* AlB₆As₇ in R3, No. 146: vdW-DF-C09 calculated lowest direct band-gap energy E_dir 2.379 eV
* Si₃Sn in Fm3̄m, No. 225: HSE06 calculated VBM–CBM gap 0.00 eV
* SrCaY4O8 in Amm2, -1.2% biaxial strain in the (001) plane: DD-r²SCANH calculated VBM–CBM gap 5.66 eV
* Nb₂S₅ in Pmma, No. 51: MACE-MPA-0 (machine-learned potential) (remark: without LO-TO splitting) ω_max(Γ) 365 cm^-1
* R-Nb₂O₅, +1.5% biaxial (100) strain at constant perpendicular cell length: PBEsol electron effective mass m* 0.67 m0 [experiment: Nb2O5 (α): electron mass = 4 m_e (oxygen-deficient, n-type, Seebeck effect)]
* C₄H₂₀Cl₆Ir₂O₆ in P1̄, No. 2: PET-OMat-S+D3(BJ) (machine-learned potential) volume 11.0 Å^3/atom
* Al₃B₂Sb₃As₂ in R3m, No. 160: PBEsol volume 22.4 Å^3/atom
* Li₃PdGa₂Al₃ in P6̄2m, No. 189: r2SCAN elastic tensor component C44 25.12 GPa, polycrystalline Poisson's ratio ν (Hill average) 0.272, aggregate compressional wave velocity VP 5.409 km/s, vt (polycrystal) 3.029 km/s, ΘD (elastic) 404.2 K